{"formula": "LaSbTe", "sg": "P4/nmm", "xc": "r²SCAN+rVV10", "surface energy of the lowest termination of the easiest face [J/m²]": 0.48, "work function of the lowest termination of the easiest face [eV]": 5.53}
{"formula": "trigonal Y2HfN3", "sg": "#164", "xc": "r2SCAN", "surface energy of the lowest termination of the easiest face [J/m²]": 1.30, "work function of the lowest termination of the easiest face [eV]": 1.62}
{"formula": "orthorhombic Ta5Ni13Pd2", "sg": "#59", "xc": "r2SCAN", "surface energy of the lowest termination of the easiest face [J/m²]": 2.13, "work function of the lowest termination of the easiest face [eV]": 4.72, "share of Pd in the easiest face as seen from above [%]": 77}
{"formula": "hexagonal Hf2AlB6", "sg": "#191", "case": "element: Al", "xc": "r2SCAN", "surface energy of the lowest termination of the easiest face [J/m²]": 1.33, "work function of the lowest termination of the easiest face [eV]": 4.59, "share of Al in the easiest face as seen from above [%]": 95}
{"formula": "hexagonal Ac2TeSe", "sg": "#194", "xc": "r²SCAN+rVV10", "surface energy of the lowest termination of the easiest face [J/m²]": 0.75}
{"formula": "hexagonal Ba2ZnSi3", "sg": "#191", "xc": "r²SCAN+rVV10", "surface energy of the lowest termination of the easiest face [J/m²]": 0.75, "work function of the lowest termination of the easiest face [eV]": 3.19}
{"formula": "cubic BaNbO3", "xc": "r2SCAN", "surface energy of the lowest termination of the easiest face [J/m²]": 0.72}
{"formula": "tetragonal Ba2HfNb4O9", "sg": "#123", "xc": "r2SCAN", "surface energy of the lowest termination of the easiest face [J/m²]": 1.08, "work function of the lowest termination of the easiest face [eV]": 1.30}
{"formula": "tetragonal Fe17Pt2", "sg": "#139", "case": "element: Pt", "xc": "r2SCAN", "surface energy of the lowest termination of the easiest face [J/m²]": 1.66, "work function of the lowest termination of the easiest face [eV]": 4.91, "share of Pt in the easiest face as seen from above [%]": 90}
{"formula": "CaRe9Ru50", "sg": "Pm", "xc": "r2SCAN", "surface energy of the lowest termination of the easiest face [J/m²]": 1.42}
{"formula": "trigonal Ca2Tl2In2N", "sg": "#164", "xc": "r2SCAN", "surface energy of the lowest termination of the easiest face [J/m²]": 0.17, "work function of the lowest termination of the easiest face [eV]": 3.65}
{"formula": "YScSiS", "sg": "Cmcm", "xc": "PBEsol", "surface energy of the lowest termination of the easiest face [J/m²]": 0.60, "work function of the lowest termination of the easiest face [eV]": 2.76}
{"formula": "monoclinic CsSc10Te12", "sg": "#10", "xc": "r2SCAN", "surface energy of the lowest termination of the easiest face [J/m²]": 0.16, "work function of the lowest termination of the easiest face [eV]": 1.12}
{"formula": "orthorhombic Ba10La2Cu3O6N6", "sg": "#71", "xc": "r2SCAN", "surface energy of the lowest termination of the easiest face [J/m²]": 0.37}
{"formula": "tetragonal CaYO2", "sg": "#123", "xc": "r²SCAN+rVV10", "surface energy of the lowest termination of the easiest face [J/m²]": 0.67, "work function of the lowest termination of the easiest face [eV]": 3.23}
{"formula": "La2HfN3", "sg": "C2/m", "xc": "r2SCAN", "surface energy of the lowest termination of the easiest face [J/m²]": 0.79, "work function of the lowest termination of the easiest face [eV]": 1.60}
{"formula": "hexagonal HfC (hafnium carbide)", "sg": "#194", "xc": "r2SCAN", "surface energy of the lowest termination of the easiest face [J/m²]": 2.53, "work function of the lowest termination of the easiest face [eV]": 3.31}
{"formula": "monoclinic Hf6N5", "sg": "#12", "xc": "r2SCAN", "surface energy of the lowest termination of the easiest face [J/m²]": 1.63, "work function of the lowest termination of the easiest face [eV]": 2.61}
{"formula": "orthorhombic Ba3Ta3O10", "sg": "#63", "xc": "r2SCAN", "surface energy of the lowest termination of the easiest face [J/m²]": 0.55}
{"formula": "hexagonal Ti2Co3Si", "sg": "#194", "case": "element: Si", "xc": "r2SCAN", "surface energy of the lowest termination of the easiest face [J/m²]": 2.05, "work function of the lowest termination of the easiest face [eV]": 3.97, "share of Si in the easiest face as seen from above [%]": 36}
{"formula": "BaTh5N6", "sg": "C2/m", "xc": "r2SCAN", "surface energy of the lowest termination of the easiest face [J/m²]": 0.87}
{"formula": "tetragonal Cr31Rh5Al4", "sg": "#123", "case": "element: Rh", "xc": "r2SCAN", "surface energy of the lowest termination of the easiest face [J/m²]": 2.52, "work function of the lowest termination of the easiest face [eV]": 4.24}
{"formula": "hexagonal CsTa3Se6", "sg": "#189", "xc": "r2SCAN", "surface energy of the lowest termination of the easiest face [J/m²]": 0.15, "work function of the lowest termination of the easiest face [eV]": 5.48}
{"formula": "rhombohedral Ba2Sc8Mg6Zr8PdC11", "sg": "#166", "xc": "r2SCAN", "surface energy of the lowest termination of the easiest face [J/m²]": 0.42, "work function of the lowest termination of the easiest face [eV]": 2.29}
{"formula": "orthorhombic CsTh6Al7Ge2Si9", "sg": "#38", "xc": "r2SCAN", "surface energy of the lowest termination of the easiest face [J/m²]": 0.75, "work function of the lowest termination of the easiest face [eV]": 2.68}
{"formula": "tetragonal CsRh4GeSiAs", "sg": "#129", "xc": "r2SCAN", "surface energy of the lowest termination of the easiest face [J/m²]": 0.09, "work function of the lowest termination of the easiest face [eV]": 2.00}
{"formula": "trigonal SrZr2N3", "sg": "#164", "xc": "r2SCAN", "surface energy of the lowest termination of the easiest face [J/m²]": 1.23, "work function of the lowest termination of the easiest face [eV]": 3.20}
{"formula": "tetragonal Ca4HfO4", "sg": "#129", "xc": "r2SCAN", "surface energy of the lowest termination of the easiest face [J/m²]": 0.76}
{"formula": "BaCaTh10P12", "sg": "P63/mmc", "xc": "r2SCAN", "surface energy of the lowest termination of the easiest face [J/m²]": 0.90, "work function of the lowest termination of the easiest face [eV]": 2.99}
{"formula": "tetragonal Ac6AsS5", "sg": "#123", "xc": "r2SCAN", "surface energy of the lowest termination of the easiest face [J/m²]": 0.60, "work function of the lowest termination of the easiest face [eV]": 1.60}
{"formula": "tetragonal W8ZnSi", "sg": "#129", "case": "element: Si", "xc": "r2SCAN", "surface energy of the lowest termination of the easiest face [J/m²]": 0.94, "work function of the lowest termination of the easiest face [eV]": 4.32, "share of Si in the easiest face as seen from above [%]": 0.00}
{"formula": "monoclinic Sc6As5Te", "sg": "#12", "xc": "r2SCAN", "surface energy of the lowest termination of the easiest face [J/m²]": 0.65, "work function of the lowest termination of the easiest face [eV]": 3.85}